First-principles data

Formula & Symmetry & Method & Volume per atom [Å³ per atom] \\
\hline
Sc5Ru4Ir & P4/mmm & r²SCAN & 16.3 \\